At the PBE+D3(BJ) level, a neutral S monovacancy (v_S) (next to 3 W) in S4VW (No. 187) (24-atom host supercell) shows an average outward displacement of the defect's nearest neighbors of -0.036 angstrom and a maximum host-atom displacement of 0.047 angstrom.

At the DFT (r2SCAN) level, the (100) surface of Pd2InSb (Pmn21) (7.9 Å film) (remark: doubtful: it includes the strain energy of another functional's geometry) shows a surface formation energy of 0.99 J m-2.

According to revTPSS, a neutral Sc interstitial in ScTe (P63/mmc) (32-atom cell) has a DOS near E_F (about ±0.4 eV) of 0.720 states/eV per atom.

At the rev-vdW-DF2 level, the (001) surface of β-ruthenium tetraphosphide (No. 2) (film 11.7 angstroms in thickness) shows a valence band maximum below the vacuum level of 5.17 eV.

According to BLYP, the (100) surface of lautite (AsCuS) (film 5.6 angstroms in thickness) has a valence band maximum below the vacuum level of 4.31 eV.

According to DFT (r2SCAN), Cs2Pd3Se4 (No. 69) has an enthalpy of formation of -0.87 eV atom⁻¹.

According to DFT-PBEsol, the (110) surface of Al2CoCu (No. 123) (film 4.0 angstroms in thickness) has a calculated band gap of 0.00 eV.

At the CHGNet 0.3.0 (machine-learned potential) level, the (010) surface of Ba3P4 (No. 43) (film 13.8 angstroms in thickness) shows a surface formation energy of 0.18 J m-2.

According to DFT-PBEsol, the (001) surface of CoCu2 (No. 139) (film 11.0 angstroms in thickness) has a surface formation energy of 1.85 J m-2.

At the DFT-PBEsol level, the (001) surface of B11 CuTi (film 17.8 angstroms in thickness) (remark: doubtful: it includes the strain energy of another functional's geometry) shows a surface formation energy of 2.73 J m-2.

According to DFT-PBEsol, eta-AuSn4 (Ccce) has a DOS near E_F (about ±0.2 eV) of 0.453 states/eV per atom.

According to rigid-ion Morse (force field), BaO6SnSrTi (No. 82) (remark: doubtful) has a Debye characteristic temperature from elastic data of 537.3 K.

At the DFT-PBE level, the (111) surface of Ni3In (Pm-3m) (6.5 Å film) shows a net magnetization of 0.25 μ_B/atom.

At the vdW-DF-cx level, Se5Ta2 (No. 12) shows an enthalpy of formation of -0.62 eV atom⁻¹.

Experimentally, BN (cubic, F-43m) has an electron affinity of -0.3 eV. According to DFT (LDA), a two-dimensional structure of boron nitride (BN) (No. 42) (3-layer-thick film) has an electron affinity χ of 2.35 eV.

At the DFT-PBE level, the (11-20) surface of Bh CoPt (No. 187) (film 5.4 angstroms in thickness) shows a WF of 4.63 eV.